FePtPd₂Ni₁₂ (Pmm2), neutral Pt-on-Ni antisite defect (Pt_Ni) (site 4 of 8), 32-atom simulation cell by DFT (r2SCAN) → mean outward shift of the defect site's first shell of neighbours 0.049 Å, largest shift of a host atom 0.100 Å